- monoclinic AuRb₄HCl₂ [P2/m]: r2SCAN+D3(BJ)-ATM formation energy -1.24 eV atom⁻¹
- LaYCdZn [P4mm]: r2SCAN formation energy -0.37 eV atom⁻¹